Simulation summary

- RuFeLa2Ge2 (space group P-4m2), 1 + 1 superlattice: r2SCAN meta-GGA density 7.482 g/cm3, mean nearest-neighbour distance 2.660 angstrom, lattice constant a 4.275 angstrom, lattice constant c 7.042 angstrom, avg. distance from Ru to its 4 NNs 2.474 angstrom, avg. distance from Fe to its 4 NNs 2.474 angstrom